Al2Si2O7 (C2/c) by r²SCAN => static k value 6.4
Ba24NiV7O40 (I-4m2) by r²SCAN+U => theoretical density 5.74 g/cc, decomposition energy (negative if stable) 32 meV atom⁻¹
CaPt4Si2(102) (Pnma) by r²SCAN (remark: perhaps lowered by a distortion) => surface energy 1.13 J m-2
ScGeO (P4/nmm) by r²SCAN => theoretical density 4.73 g/cc, decomposition energy (negative if stable) 88 meV atom⁻¹, cohesion energy 5.84 eV atom⁻¹, electronic density of states at the Fermi level N(E_F) 0.18 per eV per atom
Sc3InO6 (R-3) by r²SCAN+rVV10, with faces that a learned potential relaxed and DFT didn't => E_form of a 5 nm particle from MLFF-relaxed slabs not re-relaxed in DFT -3.201 eV atom⁻¹
Ba3MoN4 (Pbca), face: (1 0 2) by a learned potential, on slabs that it relaxed and DFT didn't => mean surface energy γ of the equilibrium morphology (slabs relaxed by ML force field, not by DFT) 0.77 J m-2, percentage area of the dominant form in the equilibrium habit, from slabs optimised with a machine-learned interatomic potential and not DFT 47 %, Wulff shape flatness (MLIP-relaxed slabs, no DFT relaxation) 1.188, Wulff shape elongation (MLIP-relaxed slabs, no DFT relaxation) 1.16, equilibrium morphology sphericity (slabs optimised by ML potential, not by DFT) 0.88, Wulff area fraction of {102} from slabs relaxed with a machine-learned potential and not with DFT 9 %
HfZr(11-21) (P-6m2) by LDA => surface energy 2.08 J m-2
Ni2Zn11 (I-43m), (110) surface, slab: large by RPBE (remark: relaxed again to a volume 9% larger than its try's) => chlorine adsorption energy calculated with the RPBE functional -0.81 eV, OH adsorption energy using the revised PBE functional of Hammer, Hansen and Nørskov -0.11 eV, Cl adsorption energy minus OH adsorption energy (RPBE) -0.701 eV
Ra2HoSbO6 (Fm-3m) by r²SCAN => formation enthalpy -2.90 eV atom⁻¹
Ir24O47 (Amm2), non-spin-polarized by r²SCAN => formation enthalpy -0.91 eV atom⁻¹
ThMn2Co3(21-30) (P6/mmm) by r²SCAN => E_vac − E_F 3.41 eV
CaAl12O19 (P6_3/mmc), Va_Al^0 by r²SCAN => change in net magnetic moment per vacancy 2.78 Bohr magnetons
NaCl-type YbO, non-spin-polarized by r²SCAN0 => formation enthalpy -3.11 eV atom⁻¹
Mg2TeSe (R3m), In_Mg by the study of a defect (r²SCAN+rVV10, against HSE06's band edges, with one trapped carrier's self-interaction removed) => ΔE_f of the defect at midgap under optimal growth conditions for its formation 0.21 eV
CsBiSiS4 (P2_1/c) by r²SCAN => shear modulus 10 GPa, modulus of elasticity 25 GPa
SnTa2O6 (C2/c) by r²SCAN => magnetization M 0.00 μB/atom
YIr2Si(10-12) (P6_3/mmc) by r²SCAN+rVV10 => E_vac − E_F 3.87 eV
GeSi7O16 (P3_121) by r²SCAN => theoretical density 2.86 g/cc, decomposition energy (negative if stable) 13 meV atom⁻¹, cohesion energy 6.28 eV atom⁻¹
AgCdAsO4 (Pnma) by r²SCAN => formation enthalpy -1.17 eV atom⁻¹
Hf3SnO8 (P-1) by HSEsol => formation enthalpy -3.21 eV atom⁻¹
α-Pt2Si(001) by r²SCAN => E_vac − E_F 5.07 eV [experiment: Pt2Si (I4/mmm): work function = 5.6 eV (approximate mid-value of reported values)]
Hf4NiIr(100) (I422) by r²SCAN => surface energy 2.05 J m-2
SrHf3N4 (R-3m) by r²SCAN => magnetization M 0.00 μB/atom
ZnSiSb2 (I-42d) by r²SCAN+rVV10 => magnetization M 0.00 μB/atom